crystal & case & theory & remark & result \\
\hline
β-Si3N4(0001) with 6.0 NH2 and 6.0 NH per nm² & reaction N-Si(SiCl3)Cl2* + NH2 → N-Si(SiCl3)Cl(NH2)* + Cl (ligand's substitution by a radical; following N-H* + Si2Cl6 → N-Si(SiCl3)Cl2* + HCl; the grafted Si is bonded to one NH of the surface; SiCl3 = trichlorosilyl), 1.50 nm² cell & r2SCAN+rVV10 & not checked against measurements; a barrierless path may exist; a state is metallic, and so sensitive to the k-mesh & reverse barrier (from the adsorbed products) 1.54 eV; overall barrier (largest rise from any state to a later one, desorption included) 1.46 eV \\
O vacancy in the near-interface region of amorphous SiO$_2$ on a single MoS$_2$ layer & 8.0 Å into the amorphous SiO2 from interface 1, total charge 0, reaction: Si-Si + a free H atom → Si• + H-Si, or a bridge of H & r2SCAN+rVV10 & one path at one site in one model; may include a change elsewhere in the stack; not checked against measurements & reverse barrier 1.63 eV \\
α-cristobalite SiO2(101) with 4.9 single silanols per nm² & reaction Ga-O-H* + SiH(NMe2)3 → Ga-O-SiH(NMe2)2* + HNMe2 (next cycle's ligand exchange; following O-H* + GaMe3 → O-GaMe2* + CH4 and then O-GaMe2* + H2O → O-GaMe(OH)* + CH4 and then O-GaMe(OH)* + H2O → O-Ga(OH)2* + CH4; the grafted Ga is bonded to one O and one OH of the surface), 1.63 nm² cell & RPBE//r2SCAN+rVV10 & r2SCAN+rVV10 missed its lab check on barriers; a barrierless path may exist; a higher saddle may lie on the way; a lower path may exist; the by-product is still bonded; the starting surface has a lower form & reverse barrier (from the adsorbed products) 0.52 eV \\
adsorbate-free (10$\bar{1}$0) surface of wurtzite-type ZnO & reaction Sn(NMe2)4 → Sn(NMe2)3* + NMe2* (dissociative adsorption), cell cross-section 1.34 nm² parallel to the surface & rev-vdW-DF2//r2SCAN+rVV10 & r2SCAN+rVV10 missed its lab check on barriers; a lower path may exist; charge probably enters the slab's conduction band, so it's sensitive to the k-mesh and method; crowded by its periodic images; the saddle may be that of another motion & reverse barrier 0.95 eV \\
bare Ge(100), with buckled dimers (p(2×2)) & etch step COF2(g) → COF (on 1 Ge) + F (on 1 Ge) (COF2 breaking its C-F bond), 1.28 nm² cell & r2SCAN+rVV10 & not checked against measurements; the path starts from an adduct; the saddle covers only a later part of the step; the saddle covers only part of the step & reverse barrier 1.64 eV \\
Ru(0001)-(2×2)-O surface (0.25 ML, hcp sites) & reaction InMe3 → InMe2* + Me* (dissociative adsorption), cell cross-section 1.01 nm² parallel to the surface & RPBE//r2SCAN+rVV10 & r2SCAN+rVV10 missed its lab check on barriers; a barrierless path may exist; a higher saddle may lie on the way; the saddle covers only a later part of the step; the saddle covers only part of the step; the saddle may be that of another motion & reverse barrier 0.36 eV \\
otherwise H-covered Si(110) & reaction SnH3* + H* → SnH2* + H2(g) (elimination from an adsorbed fragment; the group's H leaves with the other site's H) at two bonded surface atoms (Si-SnH3 and Si-H), 1.25 nm² cell & RPBE//r2SCAN+rVV10 & not checked against measurements; the path's product lies well above the lowest & reverse barrier (from the adsorbed products) 0.11 eV \\
Si dangling bond backed by two Si and one O near the SiO$_2$/Si$_{0.75}$Ge$_{0.25}$(001) interface, with the Si$_{0.75}$Ge$_{0.25}$ strained to Si & 0.7 Å into the Si0.75Ge0.25 from interface 2, total charge +1, reaction: Si-H → H in one of that atom's back bonds & r²SCAN & one path at one site in one model; the end is hardly a minimum; the same calculation in HSE06 missed its lab check & reverse barrier 0.00 eV \\